| crystal | symmetry | system | method | remark | result |
|---|---|---|---|---|---|
| c-In2O3 | - | oxygen–oxygen defect pair (O_i–O_i), charge -2, C1 symmetry, local vibrational mode: the 3rd highest of 5 | r2SCAN | its lab check passed, but had no case like this | wave number within the harmonic approximation 685 1/cm; harmonic wavenumber for a supercell of 80 lattice sites with single-k-point sampling 711 1/cm; harmonic frequency with ¹⁸O replacing ¹⁶O at both O sites of the defect 680 1/cm; harmonic vibrational frequency with one ¹⁶O atom 2.55 Å from the defect's O replaced by ¹⁸O 681 1/cm |
| single Bi adatom at a densely packed step edge of Ir(100) | - | - | r2SCAN+rVV10 | this method missed its lab check on barriers | activation energy for adatom hopping on the upper terrace 0.957 eV; diffusion barrier for hopping along the lower step edge 0.549 eV; hopping barrier for interlayer transport down the step, measured from the upper-edge site 1.282 eV; Ehrlich–Schwoebel barrier for hopping (step-descent saddle energy minus terrace saddle energy) 0.326 eV |
| elementary step HCOOH* → COOH* + H* on Rh(111) precovered with 1.9 cyclopentadienyl groups per nm² | - | 1.57 nm² cell | optB88-vdW//rev-vdW-DF2 | not checked against measurements; an adsorbed state may be short-lived | reaction energy at infinite separation of the adsorbed species -0.63 eV |
| amorphous In-Ga oxide (In:Ga = 1:2) | - | Ga atom (bonded to 5 O; to 4 O without the defect; 2.53 Å from the defect) at interstitial H (charge -1; as a hydroxyl; nearest metals Ga at 2.4 Å, Ga at 2.5 Å, Ga at 2.6 Å, Ga at 2.6 Å and In at 2.8 Å) | r2SCAN | such values missed their lab check; a learned potential made the glass; metals trap two of the electrons, and in HSE06 such forms are almost never as stable as charge +1; includes a lasting rearrangement of the glass | nuclear quadrupole coupling constant C_Q of ⁷¹Ga -16.9 MHz; EFG asymmetry parameter η 0.82 |
| TiGe2 | Fddd | cleavage on the (001) plane, C54 structure, axes b < a < c, cut between atomic planes 2.19 Å apart, with Ti and Ge outermost on both sides | PBEsol on rescaled r2SCAN geometries | not checked against measurements; the slab may have begun to change phase, so it may depend on the thickness | ideal work of separation to form two surfaces relaxed with (1×1) periodicity 3.53 J/m2 |
| F-for-O substitution in amorphous In-Ga oxide with 1 In to every 5 Ga | - | at an O site originally bonded to Ga at 1.85 Å, Ga at 1.85 Å, Ga at 1.89 Å, Fermi level at the conduction band minimum, against ½F2 and ½O2 | DD-PBE0 | a learned potential made the glass; not checked against measurements; one site in one model; includes a lasting rearrangement of the glass | E_form, charge state +1 0.53 eV |
| an extra Ga atom in amorphous Ta4N | - | relaxed from the largest voids, mean over sites | r2SCAN | a learned potential made the glass | Bader charge of Ga at rest -0.93 e; volume of the Bader basin of Ga at its resting site 16.5 Å^3; magnetic moment of Ga at its equilibrium site 0 μB; shortest interatomic distance from Ga after relaxation 2.55 Å |
| amorphous In-Ga-Zn-O (In:Ga:Zn = 1:3:2) | - | O atom (bonded to 1 Ga and 2 Zn; 2.94 Å from the defect) at interstitial H (charge -1; as a hydroxyl; nearest metals Ga at 2.3 Å, Zn at 2.5 Å, Zn at 3.0 Å, In at 3.2 Å and Zn at 3.4 Å) | r2SCAN | such values missed their lab check; a learned potential made the glass; metals trap two of the electrons, and in HSE06 such forms are almost never as stable as charge +1 | ¹⁷O C_Q 4.96 MHz; EFG asymmetry parameter η 0.22 |
| clean Ru(0001) surface | - | band of the antisymmetric deformation of CH3 bonded to three Ru (2 modes per cell) at the reacting site after the step InMe3 → InMe2* + Me*, 1.0 nm² cell | r2SCAN+rVV10 | such values missed their lab check in r2SCAN+rVV10; the product may have lower forms | intensity-weighted mean harmonic frequency 1314 1/cm; harmonic wavenumber after deuteration (H → D) 954 1/cm |
| NaCl-type GaN with 8.33% Ca and 8.33% Sn substitution on the cation sublattice | - | stress-free, one quasi-random Ga40Ca4Sn4N48 cell | HSE06 on r2SCAN+rVV10 geometries | this method missed its lab check | theoretical band gap (counting any defect levels) 2.45 eV |
| CoSi2(111) without adsorbates, its outer trilayer consisting of one Co plane between two Si planes | - | O atom (bonded to H and C, and to Si of the surface) of intact adsorbed tBuOH, coverage 0.91 per nm² | RPBE ΔSCF on r2SCAN+rVV10 geometries | not checked against measurements | core-level O 1s binding-energy shift (relative to O bonded to H and C in gaseous tBuOH, after adding the adsorbate-free surface's work function) 0.24 eV |
| hexagonal Mg3Pt | P63cm | r2SCAN structure | r2SCAN | - | product of bulk resistivity and electron mean free path for current along a, with constant mean free path 14.7 ×10⁻¹⁶ Ω m²; resistivity–mean free path product for transport along c, constant-λ approximation 13.4 ×10⁻¹⁶ Ω m²; resistivity-mean free path product ρλ in the constant-λ approximation (from the orientationally averaged conductivity) 14.2 ×10⁻¹⁶ Ω m² |
| bare hexagonal La2O3(0001) | - | F atom (in F4S; bonded to S, and to La of the surface; F-S 1.85 Å, F-surface La 2.73 Å) of reacted SF6 (split into F4S (on La) and 2 × F (on La)), coverage 0.83 per nm² | r2SCAN on r2SCAN+rVV10 geometries | other products may be lower; a little less sure, as it converged slowly | Bader atomic charge q(F) in the core-hole final state, hole charge counted 0.00 e; number of electrons gained by the adsorbate on core-hole formation from Bader analysis, which overestimates the charge transfer 0.12 |
| gas-phase dissociative electron attachment e⁻ + Cu(nacnac)(OH2) → Cu(OH2)⁻ (as loosely held pieces) + nacnac | - | nacnac: N,N'-dimethyl-2,4-pentanediiminato | ωB97M-V//ωB97X-D3(BJ) | not checked against measurements | thermodynamic threshold (T = 0 K) 2.32 eV |
| amorphous Ga2O3 | - | Ga atom (bonded to 5 O; 2.24 Å from the defect) at an O vacancy (charge +2; the missing O was bonded to 3 Ga; nearest metals Ga at 1.6 Å, Ga at 2.1 Å, Ga at 2.2 Å, Ga at 3.1 Å and Ga at 3.3 Å) | LAK on r2SCAN geometries | such values missed their lab check; a learned potential made the glass; includes a lasting rearrangement of the glass | nuclear quadrupole coupling constant C_Q of ⁷¹Ga 13.9 MHz |
| AlN(10-10) surface with one NH2 on every surface Al atom and one H on every surface N atom | - | etch step *Al + *NH + HCl(g) + H2O(g) → *Al-Cl + *NH-H + H2O(g) (HCl splitting its H-Cl bond over Al and NH, with H2O as the proton's relay), 0.93 nm² cell | r2SCAN+rVV10 | - | ΔE_ZPE (separated reactants → separated products) 0.17 eV |
| tetragonal MoSi2 | I4/mmm | Si_Mo–V_Mo defect complex | RPBE | the same calculation in r2SCAN missed its lab check on diffusion in compounds; may not be converged with the cell's size | E_f,eff (300 °C, stoichiometric composition) 5.39 eV |
| zinc-blende SeZn | - | nitrogen–vacancy defect pair (N_Se–V_Se), in its lowest form at each charge | HSE06 | not checked against measurements | lowest of the three principal elastic dipole components, charge -1, Fermi level pinned to the VBM (positive = lattice dilation) -23.7 eV; intermediate principal value of the elastic dipole tensor (positive = expansive) for charge state -1, Fermi level at the VBM -23.4 eV; largest elastic dipole eigenvalue at charge -1, Fermi energy at the valence-band maximum (positive if the lattice expands) -14.1 eV |
| hydroxylated α-cristobalite SiO2(101) (single silanols, 4.9 OH/nm²) | - | gain peak (mostly the O-H stretch of OH bonded to Hf and Si) in the infrared difference spectrum (after less before, reacting groups only, field normal to the surface, 20 cm-1 line width) of the step O-Hf(OMe)3* + H2O → O-Hf(OH)(OMe)2* + MeOH (earlier: Hf(OMe)4 monomer binds at O-H and loses OMe as MeOH), 1.6 nm² cell | r2SCAN+rVV10 | not checked against measurements; the product may have lower forms | gain in integrated IR intensity per cell, taken as that of one line of matching height 7.2 km/mol |
| Pr-doped Pbcn HfO2 (6.25 cat.% Pr) with compensating O vacancies on 1.56% of O sites | - | stress-free, one quasi-random Hf30Pr2O63 cell | r2SCAN | not checked against measurements; 4f levels left out | theoretical band gap (counting any defect levels) 3.85 eV |
| the reaction Ni(CH2CHCH2)(Cp)* → Ni(CH2CHCH)(Cp)* + H* on Al/Ni-terminated NiAl(110) precovered with 2.1 CH3CH(CH2)CH3 per nm² | - | 0.94 nm² cell | r2SCAN+rVV10//rev-vdW-DF2 | the same calculation in rev-vdW-DF2 missed its lab check on clean surfaces' barriers | ETS − EIS, with the adsorbed reactant as initial state 1.00 eV; transition-state energy referenced to the vapor-phase reactant 0.16 eV; ΔΔE_TS (covered − clean, each vs. gas phase) -0.07 eV |
| monoclinic GaInO4Zn | P2/m | lithium–nitrogen defect pair (Li_Zn–N_O), with its cations ordered, on the O site with 2 Ga + 2 Zn neighbours at a mean 2.03 Å, net spin 2 μB at charge +2 and 1 μB at charge +1, in a metastable form at charge +1 | DD-r2SCAN | one charge is never the lowest (negative U) | generalized coordinate change ΔQ, charge states +2/+1 5.38 amu^½ Å; maximum atomic displacement between charge states +2 and +1 0.63 Å |
| TiN(111) slab capped by a complete layer of NH in place of the next N plane | - | F atom (in F5W; bonded to W) of the adsorbed product of the step N-H* + WF6 → N-WF5* + HF, coverage 1.08 per nm² | r2SCAN on r2SCAN+rVV10 geometries | an idealized termination; the product may have lower forms; a charge-transfer final state, so the main line may lie higher | Bader atomic charge q(F) in the core-hole final state, hole charge counted 0.02 e; number of electrons gained by the adsorbate on core-hole formation from Bader analysis, which overestimates the charge transfer 0.82 |
| cubic AlMo3 | Pm-3n | nickel replacing aluminum (Ni_Al), rich limits set by the pure elements or spontaneous vacancies, ignoring other compounds | optB86b-vdW on r2SCAN geometries | not checked against measurements | dissolution energy of Ni from bulk Ni (Mo-rich) 0.16 eV; dissolution energy of Ni from bulk Ni (Al-rich) 1.07 eV |